{"compound": "amorphous phase of InGaZnO4 (3 K/ps quench)", "system": "Zn atom (bonded to 4 O; to 5 O without the defect; 2.52 Å from the defect) at an O vacancy (charge 0; the missing O was bonded to 1 In, 1 Ga and 2 Zn; nearest metals Ga at 1.6 Å, Zn at 1.9 Å, Zn at 2.5 Å, In at 2.5 Å and Ga at 3.5 Å)", "method": "r2SCAN", "remark": "not checked against measurements; a learned potential made the glass; with the core hole its sign may differ", "Zn 1s binding energy shift in the initial-state approximation, relative to the Zn mean in the pristine film [eV]": 0.14, "initial-state chemical shift of the Zn 1s XPS binding energy from the same atom's defect-free value [eV]": 0.30}